First-principles data

Calculations on a sheet of ScSnSbTe4 (R3m) (1 layer) with LAK (remark: doubtful) yield an electron affinity (EA) of 3.69 eV.